DFT results

PBEsol+DMFT gives ScCo3Al2 in P4/mmm, #123 a largest lasting moment of a d shell in the paramagnet of 0.192 μB, a largest instantaneous moment of a d shell of 1.365 μB and a mass enhancement of the quasiparticles of 1.408.